First-principles data

We ran r2SCAN meta-GGA on an O atom (bonded to 1 In and 2 Zn; 3.98 Å from the defect) at interstitial H (charge +1; as a hydroxyl; nearest metals In at 2.6 Å, In at 2.6 Å, In at 2.8 Å, Ga at 3.3 Å and In at 3.3 Å) in amorphous InGaZnO4 (remark: not checked against measurements; a learned potential made the glass; without the cell's charged background, about 0.2 eV higher per unit of positive charge; with the core hole its sign may differ) and found that its initial-state O 1s binding-energy shift (relative to its element's mean in the defect-free film) is -0.32 eV and its initial-state O 1s binding-energy shift (relative to the same atom without the defect) is 0.24 eV.